Calculated properties

ScHf₂Ir₃ in P4/mmm, tetragonal
functional: DFT (r2SCAN)
V/N: 17.1 Å³ per atom